Relaxed structures from a DFT study of Sr on Al's site in GaAl3P4 (P-43m)

They can include metastable forms and reference structures, such as a clean host or a free molecule. Learned potentials proposed many of the starting structures, and made any amorphous part.

A periodic cell (Al17Ga6P24Sr, charge +2, net moment 3 μB), relaxed in HSE06:
48
Lattice="-5.4726 -5.4726 5.4726 -5.4726 5.4726 5.4726 -5.4726 0 -10.9453" pbc="T T T"
P -7.178 0.948 -6.497
Al -8.227 -2.806 -5.436
Ga -5.37 -0.132 -5.42
Al -8.319 2.722 -5.378
P -9.596 -4.115 -4.083
P -6.832 -1.44 -4.085
P -4.081 1.344 -4.117
P -9.637 1.319 -4.044
Al -2.709 -0.031 -2.757
Al -8.078 0.069 -2.786
Al -10.973 2.736 -2.712
Sr -11.273 -2.439 -2.411
P -4.075 -1.365 -1.377
P -12.318 1.348 -1.376
P -6.764 1.406 -1.376
P -9.534 4.066 -1.409
P -9.186 -1.05 -1.036
Ga -16.371 -0.001 0.006
Ga -5.435 -0.008 -0.022
Al -8.173 2.734 -0.026
Al -8.087 -2.822 0.061
Ga -10.96 0.088 0.085
P -12.301 -1.405 1.33
P -6.823 4.103 1.332
P -6.798 -1.349 1.377
P -9.537 1.42 1.394
P -4.077 1.358 1.361
Al -5.497 -2.756 2.733
Al -10.911 -2.734 2.686
Al -2.796 -0.134 2.656
Al -13.688 -0.003 2.682
Al -8.183 0.008 2.713
Al -5.455 2.752 2.675
Al -10.92 2.73 2.783
P -9.576 -1.355 4.035
P -6.829 1.414 4.038
P -6.816 -4.15 4.083
P -4.111 -1.446 4.112
P -12.301 1.329 4.066
P -4.082 4.063 4.075
Al -8.271 -2.816 5.345
Ga -10.938 -0.022 5.435
Ga -5.424 0.056 5.353
Al -8.187 2.739 5.446
P -7.187 -1.043 6.46
P -9.617 1.411 6.783
P -6.808 4.073 6.808
Al -8.319 0.098 8.22

A periodic cell (Al17Ga6P24Sr, charge +1), relaxed in HSE06 with forces of up to 0.11 eV/Å left:
48
Lattice="-5.4726 -5.4726 5.4726 -5.4726 5.4726 5.4726 -5.4726 0 -10.9453" pbc="T T T"
P -6.958 1.23 -6.74
Al -8.21 -2.806 -5.469
Ga -5.502 -0.055 -5.465
Al -8.25 2.666 -5.464
Ga -10.926 5.442 -5.475
P -9.541 -4.174 -4.16
P -6.853 -1.431 -4.085
P -9.626 1.343 -4.064
P -4.117 1.329 -4.111
Al -8.091 0.083 -2.782
Al -5.494 -2.722 -2.677
Sr -11.018 -2.254 -2.688
Al -2.747 -0.023 -2.745
Al -10.963 2.75 -2.737
P -4.107 -1.363 -1.356
P -12.301 1.345 -1.409
P -6.794 1.424 -1.355
P -9.587 4.096 -1.383
P -9.166 -0.994 -0.964
Ga -5.465 0.001 0
Al -8.225 2.753 -0.017
Al -8.124 -2.82 0.093
Ga -11 0.08 0.111
P -6.856 4.11 1.341
P -12.331 -1.419 1.352
P -6.828 -1.34 1.402
P -4.101 1.346 1.378
P -9.582 1.434 1.415
Al -10.928 -2.734 2.69
Al -13.706 -0.024 2.696
Al -8.216 0.027 2.728
Al -5.473 2.757 2.672
Al -5.52 -2.737 2.767
Al -2.755 -0.047 2.753
P -9.611 -1.342 4.049
P -6.854 1.432 4.049
P -6.85 -4.147 4.097
P -4.117 -1.432 4.108
P -12.339 1.339 4.083
P -4.109 4.05 4.079
Al -8.315 -2.82 5.36
Ga -5.431 0.071 5.351
Ga -10.972 -0.002 5.453
Al -8.211 2.754 5.476
P -7.272 -0.99 6.411
P -9.65 1.428 6.811
P -6.849 4.098 6.838
Al -8.353 0.092 8.232

A periodic cell (Al17Ga6P24Sr, charge -1), relaxed in HSE06:
48
Lattice="-5.4726 -5.4726 5.4726 -5.4726 5.4726 5.4726 -5.4726 0 -10.9453" pbc="T T T"
P -9.615 -1.429 -6.801
P -7.045 1.12 -6.643
Al -8.17 -2.782 -5.485
Al -8.257 2.688 -5.456
Ga -5.494 -0.083 -5.413
P -9.392 -4.334 -4.287
P -4.085 1.334 -4.118
P -9.609 1.363 -4.071
P -6.857 -1.426 -4.031
Sr -10.955 -2.654 -2.717
Al -5.487 -2.735 -2.659
Al -2.737 -0.023 -2.739
Al -8.146 0.069 -2.713
Al -10.948 2.735 -2.735
P -6.87 -4.124 -1.358
P -12.289 1.363 -1.4
P -6.771 1.432 -1.372
P -9.577 4.095 -1.369
P -4.105 -1.361 -1.342
P -9.313 -1.114 -1.114
Ga -5.476 0.006 0.011
Al -8.21 2.733 -0.01
Al -8.156 -2.721 0.064
Ga -10.932 0.063 0.057
P -12.281 -1.429 1.325
P -6.841 4.111 1.339
P -6.816 -1.349 1.43
P -9.587 1.441 1.425
P -4.078 1.35 1.356
Al -10.904 -2.734 2.686
Al -13.633 -0.078 2.708
Al -8.209 0.037 2.734
Al -5.46 2.74 2.66
Al -5.516 -2.738 2.786
Al -2.791 -0.08 2.761
P -9.602 -1.346 4.042
P -6.834 1.443 4.044
P -4.087 4.05 4.033
P -6.863 -4.139 4.115
Al -8.263 -2.721 5.406
Ga -5.488 0.063 5.411
Ga -5.451 5.395 5.415
Ga -10.944 0.005 5.459
Al -8.209 2.734 5.482
P -7.097 -1.122 6.585
P -9.645 1.429 6.843
P -6.843 4.096 6.841
Al -8.269 0.065 8.179

A periodic cell (Al17Ga6P24Sr, net moment 1 μB), relaxed in HSE06:
48
Lattice="-5.4726 -5.4726 5.4726 -5.4726 5.4726 5.4726 -5.4726 0 -10.9453" pbc="T T T"
P -7.006 1.179 -6.729
Al -8.216 -2.806 -5.506
Ga -5.531 -0.077 -5.463
Al -8.272 2.664 -5.488
P -9.479 -4.279 -4.249
P -6.876 -1.444 -4.068
P -9.632 1.342 -4.088
P -4.126 1.325 -4.126
Al -2.747 -0.025 -2.754
Al -8.097 0.115 -2.787
Al -5.496 -2.727 -2.675
Al -10.965 2.729 -2.749
Sr -10.751 -2.494 -2.511
P -4.107 -1.371 -1.363
P -12.314 1.344 -1.423
P -6.778 1.43 -1.358
P -9.596 4.087 -1.388
P -9.105 -0.914 -0.903
Ga -5.45 0.004 0.003
Al -8.221 2.756 -0.019
Al -8.107 -2.803 0.112
Ga -11.009 0.106 0.101
P -12.313 -1.441 1.322
P -6.848 4.1 1.343
P -6.812 -1.336 1.42
P -9.575 1.439 1.421
P -4.09 1.355 1.354
Al -10.911 -2.724 2.69
Al -13.681 -0.066 2.68
Al -2.785 -0.068 2.736
Al -5.468 2.731 2.677
Al -5.505 -2.761 2.771
Al -8.216 0.024 2.751
P -4.104 4.056 4.045
P -6.876 -4.142 4.091
P -9.6 -1.363 4.056
P -4.142 -1.423 4.113
P -12.348 1.335 4.082
P -6.846 1.423 4.054
Al -8.245 -2.74 5.421
Ga -5.522 0.012 5.409
Ga -5.479 5.406 5.417
Ga -10.956 -0.011 5.454
Al -8.218 2.726 5.473
P -7.02 -1.238 6.663
P -9.642 1.404 6.824
P -6.857 4.084 6.829
Al -8.274 0.015 8.146

A periodic cell (Al17Ga6P24Sr, charge +3), relaxed in HSE06 with forces of up to 0.10 eV/Å left:
48
Lattice="-5.4726 -5.4726 5.4726 -5.4726 5.4726 5.4726 -5.4726 0 -10.9453" pbc="T T T"
P -7.175 0.895 -6.332
Ga -5.226 -0.051 -5.403
Al -8.176 -2.649 -5.341
Al -8.336 2.695 -5.278
P -6.663 -1.376 -4.11
P -9.64 1.289 -3.965
P -12.283 4.095 -4.033
P -9.421 -3.637 -3.59
Al -8.123 -0.134 -2.785
Al -2.687 -0.005 -2.767
Al -5.474 2.679 -2.776
Sr -12.089 -2.729 -2.727
Al -10.921 2.754 -2.648
P -9.414 -1.937 -1.911
P -4.029 -1.345 -1.383
P -6.819 1.303 -1.406
P -9.47 4.102 -1.402
P -14.989 -1.352 -1.322
P -12.365 1.424 -1.33
Al -8.103 -2.803 -0.124
Al -8.12 2.723 -0.053
Ga -0.124 -0.064 -0.048
Ga -5.412 0.001 -0.023
Ga -11.13 0.147 0.159
P -6.85 -1.341 1.281
P -9.499 1.35 1.298
P -6.793 4.101 1.348
P -9.464 -4.041 1.36
P -12.34 -1.392 1.387
P -4.019 1.393 1.417
Al -5.543 -2.696 2.681
Al -8.177 -0.015 2.684
Al -5.442 2.783 2.716
Al -2.832 -0.148 2.789
Al -13.588 0.087 2.816
Al -10.835 2.701 2.752
P -9.606 -1.363 3.997
P -6.836 1.425 4.027
P -6.817 -4.073 4.102
P -12.124 1.315 4.132
P -4.171 -1.461 4.158
Al -8.313 -2.739 5.326
Ga -5.411 0.111 5.38
Al -8.167 2.765 5.45
Ga -10.855 -0.041 5.49
P -7.268 -0.875 6.389
P -9.606 1.473 6.814
Al -8.332 0.194 8.239

A periodic cell (Al17Ga6P24Sr, charge +2, net moment 3 μB), relaxed in DD-RSH-CAM:
48
Lattice="-5.4726 -5.4726 5.4726 -5.4726 5.4726 5.4726 -5.4726 0 -10.9453" pbc="T T T"
P -9.58 -1.452 -6.836
P -7.185 0.95 -6.499
Al -8.225 -2.807 -5.436
Ga -5.368 -0.13 -5.422
Al -8.322 2.721 -5.378
P -9.593 -4.109 -4.076
P -6.834 -1.441 -4.084
P -4.077 1.347 -4.114
P -9.636 1.321 -4.038
Al -2.709 -0.031 -2.758
Al -8.077 0.069 -2.786
Al -10.974 2.736 -2.711
Sr -11.279 -2.437 -2.408
P -4.072 -1.368 -1.38
P -12.321 1.349 -1.379
P -6.765 1.41 -1.379
P -9.53 4.064 -1.414
P -9.183 -1.054 -1.041
Ga -16.369 0.001 0.008
Ga -5.435 -0.008 -0.021
Al -8.173 2.734 -0.027
Al -8.086 -2.822 0.061
Ga -10.96 0.088 0.084
P -12.305 -1.409 1.331
P -6.825 4.099 1.335
P -6.8 -1.351 1.38
P -9.533 1.423 1.396
P -4.073 1.361 1.364
Al -5.498 -2.757 2.734
Al -10.912 -2.733 2.684
Al -2.797 -0.135 2.656
Al -13.687 -0.003 2.681
Al -8.183 0.008 2.713
Al -5.454 2.751 2.676
Al -10.919 2.73 2.782
P -9.574 -1.358 4.031
P -6.831 1.415 4.036
P -6.819 -4.148 4.081
P -12.302 1.332 4.062
P -4.079 4.062 4.073
Al -8.272 -2.816 5.345
Ga -10.938 -0.023 5.435
Ga -5.421 0.054 5.353
Al -8.187 2.738 5.446
P -7.192 -1.044 6.462
P -9.616 1.414 6.786
P -6.81 4.071 6.81
Al -8.32 0.098 8.219

A periodic cell (Al17Ga6P24Sr, charge +1), relaxed in DD-RSH-CAM:
48
Lattice="-5.4726 -5.4726 5.4726 -5.4726 5.4726 5.4726 -5.4726 0 -10.9453" pbc="T T T"
P -6.963 1.232 -6.744
Al -8.208 -2.807 -5.469
Ga -5.5 -0.055 -5.466
Al -8.253 2.665 -5.464
Ga -10.926 5.443 -5.474
P -9.539 -4.169 -4.153
P -6.855 -1.432 -4.083
P -9.623 1.345 -4.06
P -4.114 1.332 -4.109
Al -8.09 0.083 -2.782
Al -5.494 -2.722 -2.678
Sr -11.02 -2.248 -2.688
Al -2.747 -0.024 -2.745
Al -10.964 2.75 -2.737
P -4.104 -1.366 -1.359
P -12.304 1.346 -1.413
P -6.795 1.428 -1.358
P -9.584 4.093 -1.386
P -9.161 -0.996 -0.967
Ga -5.466 0 0
Al -8.225 2.753 -0.017
Al -8.123 -2.82 0.092
Ga -11.001 0.08 0.112
P -6.859 4.107 1.344
P -12.336 -1.424 1.353
P -6.831 -1.343 1.406
P -4.099 1.348 1.38
P -9.579 1.437 1.417
Al -10.928 -2.734 2.688
Al -13.704 -0.025 2.696
Al -8.216 0.027 2.728
Al -5.473 2.757 2.672
Al -5.52 -2.737 2.768
Al -2.757 -0.049 2.752
P -9.608 -1.346 4.045
P -6.857 1.435 4.048
P -6.853 -4.145 4.095
P -4.112 -1.437 4.107
P -12.341 1.34 4.08
P -4.107 4.049 4.077
Al -8.316 -2.82 5.36
Ga -5.429 0.07 5.351
Ga -10.97 -0.004 5.453
Al -8.211 2.754 5.476
P -7.278 -0.991 6.412
P -9.649 1.431 6.814
P -6.851 4.096 6.841
Al -8.354 0.092 8.231

A periodic cell (Al17Ga6P24Sr, charge -1), relaxed in DD-RSH-CAM:
48
Lattice="-5.4726 -5.4726 5.4726 -5.4726 5.4726 5.4726 -5.4726 0 -10.9453" pbc="T T T"
P -7.056 1.122 -6.641
Al -8.168 -2.783 -5.491
Ga -5.494 -0.08 -5.418
Al -8.257 2.687 -5.449
P -9.381 -4.332 -4.29
P -4.084 1.342 -4.114
P -9.607 1.363 -4.064
P -6.861 -1.426 -4.034
Sr -10.956 -2.658 -2.719
Al -5.486 -2.733 -2.668
Al -2.739 -0.018 -2.738
Al -8.146 0.066 -2.708
Al -10.949 2.735 -2.735
P -6.867 -4.118 -1.363
P -12.291 1.362 -1.407
P -6.779 1.434 -1.373
P -9.572 4.089 -1.373
P -4.104 -1.365 -1.35
P -9.303 -1.119 -1.113
Ga -5.474 0.006 0.01
Al -8.209 2.736 -0.007
Al -8.15 -2.72 0.065
Ga -10.927 0.06 0.055
P -12.283 -1.428 1.333
P -6.844 4.109 1.348
P -6.815 -1.352 1.435
P -9.581 1.441 1.427
P -4.08 1.355 1.364
Al -10.909 -2.736 2.688
Al -13.634 -0.073 2.708
Al -8.209 0.035 2.736
Al -5.461 2.742 2.668
Al -5.511 -2.739 2.783
Al -2.789 -0.078 2.76
P -9.602 -1.352 4.036
P -6.838 1.443 4.045
P -4.084 4.048 4.036
P -6.866 -4.131 4.111
P -4.139 -1.431 4.137
Al -8.268 -2.721 5.407
Ga -5.491 0.058 5.413
Ga -5.451 5.399 5.418
Ga -10.946 0.004 5.459
Al -8.21 2.736 5.478
P -7.108 -1.125 6.585
P -9.639 1.431 6.843
P -6.847 4.089 6.843
Al -8.272 0.063 8.175

A periodic cell (Al17Ga6P24Sr, net moment 1 μB), relaxed in DD-RSH-CAM:
48
Lattice="-5.4726 -5.4726 5.4726 -5.4726 5.4726 5.4726 -5.4726 0 -10.9453" pbc="T T T"
P -7.009 1.183 -6.734
Al -8.213 -2.807 -5.506
Ga -5.531 -0.076 -5.464
Al -8.274 2.663 -5.489
P -9.475 -4.275 -4.245
P -6.878 -1.446 -4.067
P -9.63 1.344 -4.085
P -4.123 1.327 -4.125
Al -2.747 -0.026 -2.755
Al -8.096 0.115 -2.787
Al -5.497 -2.727 -2.675
Al -10.964 2.73 -2.749
Sr -10.749 -2.49 -2.506
P -4.105 -1.374 -1.365
P -12.317 1.345 -1.428
P -6.78 1.434 -1.362
P -9.593 4.086 -1.391
P -9.098 -0.913 -0.902
Ga -5.452 0.003 0.003
Al -8.222 2.756 -0.019
Al -8.106 -2.803 0.111
Ga -11.01 0.106 0.101
P -12.317 -1.447 1.322
P -6.851 4.097 1.345
P -6.814 -1.339 1.425
P -9.573 1.442 1.423
P -4.089 1.357 1.356
Al -10.91 -2.723 2.688
Al -13.679 -0.067 2.68
Al -2.787 -0.069 2.735
Al -5.468 2.731 2.677
Al -5.506 -2.761 2.772
Al -8.216 0.025 2.75
P -4.102 4.054 4.043
P -6.88 -4.139 4.089
P -9.596 -1.366 4.052
P -4.139 -1.428 4.112
P -12.351 1.337 4.079
P -6.848 1.425 4.052
Al -8.247 -2.741 5.42
Ga -5.521 0.011 5.41
Ga -5.48 5.408 5.418
Ga -10.955 -0.012 5.454
Al -8.218 2.726 5.474
P -7.023 -1.243 6.667
P -9.64 1.408 6.826
P -6.859 4.082 6.833
Al -8.275 0.016 8.145

A periodic cell (Al17Ga6P24Sr, charge +3), relaxed in DD-RSH-CAM:
48
Lattice="-5.4726 -5.4726 5.4726 -5.4726 5.4726 5.4726 -5.4726 0 -10.9453" pbc="T T T"
P -7.185 0.893 -6.329
Ga -5.226 -0.052 -5.403
Al -8.176 -2.653 -5.342
Al -8.338 2.696 -5.276
P -6.666 -1.38 -4.107
P -9.639 1.293 -3.958
P -12.283 4.094 -4.03
P -9.426 -3.634 -3.588
Al -8.123 -0.133 -2.785
Al -2.685 -0.005 -2.765
Al -5.477 2.68 -2.779
Sr -12.102 -2.726 -2.725
Al -10.925 2.754 -2.645
P -9.419 -1.933 -1.907
P -4.025 -1.349 -1.388
P -6.82 1.305 -1.409
P -9.467 4.098 -1.405
P -14.988 -1.351 -1.32
P -12.366 1.422 -1.33
Al -8.104 -2.802 -0.122
Al -8.119 2.722 -0.054
Ga -5.409 0.002 -0.022
Ga -0.111 -0.047 -0.03
Ga -11.113 0.125 0.137
P -6.852 -1.343 1.283
P -9.496 1.348 1.294
P -6.795 4.099 1.349
P -9.461 -4.039 1.365
P -12.342 -1.394 1.386
P -4.014 1.398 1.422
Al -5.546 -2.697 2.681
Al -8.176 -0.014 2.683
Al -10.834 2.698 2.748
Al -5.442 2.785 2.718
Al -2.831 -0.15 2.789
Al -13.589 0.087 2.814
P -9.605 -1.366 3.991
P -6.838 1.426 4.025
P -6.818 -4.071 4.102
P -12.129 1.32 4.128
P -4.168 -1.468 4.154
Al -8.314 -2.738 5.324
Ga -5.408 0.109 5.382
Al -8.163 2.767 5.449
Ga -10.854 -0.04 5.489
P -7.278 -0.873 6.388
P -9.603 1.479 6.815
Al -8.333 0.195 8.24
